Simulation summary

compound	space group	theory	a [Å]	length of lattice vector b [Å]	c-axis length [Å]	cell angle beta (conventional cell) [°]
Hf2Ti3Si4	P21/c	r²SCAN	6.784	6.773	6.593	109.1